First-principles data

At the DD-PBE0 on HSE06 geometries level, the Rh_Zr defect in monoclinic ZrO2 (space group P21/c, No. 14) (q = -2, S = 1/2, approximately C1 symmetry) (remark: this charge is never the stable one) shows a summed spin population Σρ(O) of 0.17 electrons, a summed spin population Σρ(Rh) of 0.81 electrons and a summed spin population Σρ(Zr) of 0.02 electrons.